formula & method & polycrystalline longitudinal sound velocity [km s⁻¹] & transverse acoustic velocity v$_{T}$ in polycrystalline form [km s⁻¹] & θ$_{D}$ from elastic constants [K] \\
\hline
rock salt yttrium(III) nitride & SevenNet-l3i5 (machine-learned potential) & 7.189 & 4.298 & 575.5 \\